Computed values

## amorphous indium gallium zinc oxide with an atomic ratio of In:Ga:Zn = 3:2:1, O atom (bonded to 3 In and 1 Zn; 3.64 Å from the defect) at an O vacancy (charge +2; the missing O was bonded to 1 In, 1 Ga and 1 Zn; nearest metals Ga at 2.1 Å, Zn at 2.1 Å, In at 2.2 Å, Ga at 3.1 Å and Ga at 3.3 Å)
DFT (r2SCAN) results
remark: not checked against measurements; a learned potential made the glass; without the cell's charged background, about 0.2 eV higher per unit of positive charge; with the core hole its sign may differ
initial-state O 1s binding-energy shift (relative to its element's mean in the defect-free film): 0.48 eV
initial-state O 1s binding-energy shift (relative to the same atom without the defect): 0.09 eV